PBEsol run on Mg3NiO4 (Pm-3m, no. 221) (remark: not the ground state) finished: electronic DOS in a window of about ±0.4 eV centered on the Fermi energy = 0.219 states/eV per atom, maximum site-projected spin moment = 0.001 μB
r2SCAN+rVV10 run on ZrMoS4 (Pmma, no. 51), Br atom occupying a S lattice site (next to 2 Mo and 1 Zr), 12.5% Br doping finished: electronic DOS in a window of about ±0.4 eV centered on the Fermi energy = 0.425 states/eV per atom
PBE run on Ga3AsSb2 (P3m1, no. 156), Se atom occupying an As lattice site, sublattice concentration 1/4 finished: electronic DOS in a window of about ±0.4 eV centered on the Fermi energy = 0.118 states/eV per atom
PBE run on Ca3La (Pm-3m, no. 221) (remark: doubtful) finished: electronic DOS in a window of about ±0.4 eV centered on the Fermi energy = 1.782 states/eV per atom